Calculated properties

Calculations on ordered Ba0.25Ca0.75FCl [I4mm] with PBE yield a one-third of the trace of the high-frequency dielectric tensor of 2.987, a mean long-wavelength refractive index of 1.728 and an optical birefringence (extraordinary minus ordinary) of -0.030.
With PBE, we obtain for Li4RbCsI6 [C2/m] a one-third of the trace of the high-frequency dielectric tensor of 3.315 and a mean long-wavelength refractive index of 1.821.
Calculations on MgCdZn2O4 [Pm] with PBEsol (remark: doubtful) yield a one-third of the trace of the high-frequency dielectric tensor of 5.275.
Calculations on antifluorite Li2Se with PBE yield a one-third of the trace of the high-frequency dielectric tensor of 4.348, a mean long-wavelength refractive index of 2.085 and an optical birefringence (extraordinary minus ordinary) of 0.000.